Simulation summary

| Formula | Space group | Case | Functional | Result |
|---|---|---|---|---|
| CaIn2Sn | P4/mmm | on the lattice of CaSnPb2 | AM05 | computed energy gap 0.0 eV |
| tetragonal ordered InAs0.5Sb0.5 | #115 | - | MACE-MPA-0 (machine-learned potential) | G_Hill 18.38 GPa; VRH-averaged elastic modulus E 48.57 GPa; stiffness matrix element C11 75.84 GPa; stiffness matrix element C12 22.95 GPa; stiffness matrix element C13 38.11 GPa; stiffness matrix element C33 58.36 GPa |